non-crystalline SiO2 bearing 4.1 fluorine atoms per nm², etch step (*O)2SiF2 + CF3(g) → (*O)SiF2• + *OCF3 (CF3• breaking the Si-O back bond, from the O side), initial bonds (Å) of one Si at the site: F 1.56, F 1.58, O 1.60, O 1.61, bond broken: 1.61 Å, cell area: 1.45 nm²
functional: r²SCAN+rVV10
remark: one patch of a glass that a learned potential made; one site of one small amorphous model; the surface is metastable, as it has a lower form
Δμz per cell (TS − initial surface, z pointing out of the surface): 0.15 e Å
change in outward dipole moment per cell from the initial surface to the adsorbed products: -0.06 e Å

Si(100)-(2×1), with one H on each dimer atom, reaction Si-H* + Al(acac)3 → Si-Al(acac)2* + Hacac (ligand exchange on a hydrogen-ended surface), 1.18 nm² cell
functional: r²SCAN+rVV10
remark: crowded by its periodic images
change in the supercell dipole moment along the outward surface normal from the pre-reaction surface to the TS: 1.06 e Å
Hirshfeld partial charge of the reacting Si at the TS: -0.08 e
Hirshfeld partial charge of the reacting H at the TS: 0.09 e
Hirshfeld partial charge of the reacting Al at the TS: 0.46 e